Simulation summary

SnSi3 [P3m1], (11-20) surface, 10.0 Å film, hydrogen-capped by PBE (remark: doubtful: it includes the strain energy of another functional's geometry) -> excess energy per unit surface area vs. the bulk and free H2 molecules 0.005 J/m2
SnSi2Ge3 [P3m1], (11-20) surface, 4.0 Å film, hydrogen-capped by r2SCAN -> excess energy per unit surface area vs. the bulk and free H2 molecules 0.219 J/m2
GeSi [R-3m, rhombohedral], (11-20) surface plane, 3.9-Å-thick slab passivated with hydrogen by PET-OMat-S (machine-learned potential) -> excess energy per unit surface area vs. the bulk and free H2 molecules 0.138 J/m2
Sn2GeSi [P3m1], (11-20) surface, 6.3 Å film, hydrogen-capped by r2SCAN -> excess energy per unit surface area vs. the bulk and free H2 molecules 0.142 J/m2